Computed values

With r²SCAN+SOC, we obtain for the Au$_4$CuPd$_3$(010) surface in C2/m, #12 (film 6.0 angstroms in thickness) a work function of 5.29 eV. With BEEF-vdW, we obtain for a neutral missing titanium atom (v$_\text{Ti}$) (site 1 of 2) in C$_5$FTi$_6$ in C2/m, #12 (36 atoms per supercell, pure elements as reference) (remark: doubtful: it includes the strain energy of another functional's geometry) a formation energy of 5.91 eV.